## tetragonal Ru2PtNiAl4 (space group P4/mmm), Co_Ni center, 1 in every 4 substituted
PET-OMat-S (machine-learned potential) results
substitution energy: 0.33 eV